First-principles data

Ag self-diffusion in bulk fcc Ag; DFT (PBEsol) (remark: the same calculation in r2SCAN missed its lab check); migration barrier of the Ag vacancy 0.72 eV; migration barrier of the Ag self-interstitial 0.09 eV